Simulation summary

Task: estimate the DFT (r2SCAN) result for Se on the O site in bixbyite In2O3 (spin-polarized, total moment 0 μB at charge state +6 and 1 μB at charge state +5) (remark: it has rearranged away from the named sites; one charge is never the lowest (negative U); an unsure charge correction; one vibration describes it poorly; such values missed their lab check).
Answer: effective phonon energy (charge +6, along the +6/+5 configuration coordinate) 52 meV and effective phonon energy (charge +5, along the +6/+5 configuration coordinate) 30 meV

Task: estimate the DFT (r2SCAN) result for a vacant Ti site in anatase (TiO2) (N↑ − N↓ equivalent to 1 μB at q = -1 and 0 μB at q = -2, higher-lying local minimum at q = -1) (remark: one charge is never the lowest (negative U); such values missed their lab check).
Answer: effective phonon energy (charge -1, along the -1/-2 configuration coordinate) 27 meV, relaxation energy (charge -2, from the geometry of charge -1) 1.68 eV, Huang Rhys factor (charge -2, from the geometry of charge -1) 33 and effective phonon energy (charge -2, along the -1/-2 configuration coordinate) 47 meV